DFT results

crystal, symmetry, method, volume [Å³ per atom]
ZrTi4Te10, P-3m1, rVV10, 28.6
Pb2AlNbO6, Fm-3m, PBEsol, 12.0